Stillinger-Weber (force field) gives ordered Cd0.2Zn0.8S0.2Se0.8 [R3m] (+1.5% uniaxial strain along [0001], other dimensions held) an energy relative to the unstrained cell of 1.850 meV/atom and a uniaxial stress, positive in tension of 1.733 GPa.
PBE gives Sc2InGaO6 [P-3m1] (-1.5% uniaxial strain along [0001]) an energy relative to the unstrained cell of 2.116 meV/atom and a uniaxial stress, positive in tension of -3.308 GPa.
PBE predicts that Sn4PbSe5 [I4/mmm] (-1.2% biaxial strain in the (001) plane) has an energy relative to the unstrained cell of 3.363 meV/atom and a mean in-plane stress, positive in tension of -1.680 GPa.
MS2 predicts that CrAgSeTe [R3m] (-1.5% biaxial strain in the (0001) plane) (remark: doubtful: it includes the strain energy of another functional's geometry) has an energy relative to the unstrained cell of 5.172 meV/atom.